Calculated properties

[r²SCAN] NiMo3B3 (Cmcm, no. 63): magnetic moment = 0.00 μB per atom
[HSE06] Sc2TeSe2 (Immm, no. 71): theoretical bandgap = 1.33 eV
[r²SCAN] Au3Zn2CuSi2Te8 (P-4, no. 81): magnetic moment = 0.00 μB per atom
[Boltzmann transport at a constant relaxation time (r2SCAN's bands fitted to HSE06's, with spin-orbit coupling)] orthorhombic silver indium disulfide, temperature: 600, bands: hse06, doping: 19: Seebeck coefficient at 600 K and an electron concentration of 10¹⁹ cm⁻³ in the constant relaxation time approximation = -174 μV/K, electron conductivity effective mass at 600 K and a carrier concentration of 10¹⁹ cm⁻³ = 0.20 m_e, Fermi surface complexity factor at an electron concentration of 10¹⁹ cm⁻³ and 600 K = 0.8, maximum n-type power factor at 600 K (τ = 10 fs) = 4.5 μW/(cm K²), n-type PF_max (best axis, 600 K, τ = 10 fs) = 4.9 μW/(cm K²), best-to-worst-axis S²σ ratio at 600 K, at the electron concentration that maximises the best-axis S²σ = 1.2